{"formula": "LuVO3", "sg": "Pnma", "xc": "r²SCAN+U", "shear modulus [GPa]": 95, "Young's modulus [GPa]": 248}
{"formula": "La9Rh20Si20", "sg": "P4/m", "case": "no spin", "xc": "r²SCAN", "calculated band gap [eV]": 0.00}
{"formula": "Eu5Rh2", "sg": "C2/c", "xc": "r²SCAN+rVV10", "elongation of the equilibrium shape": 1.1, "flatness of the equilibrium shape": 1.02, "share of the equilibrium shape on its main form of face [%]": 19, "mean surface energy of the equilibrium shape [J/m²]": 0.836, "formation energy of a 5 nm particle [eV per atom]": -0.181, "sphericity of the equilibrium shape": 0.95}
{"formula": "YBi17In6O36(110)", "sg": "P1", "xc": "r²SCAN", "surface energy [J/m2]": 0.38}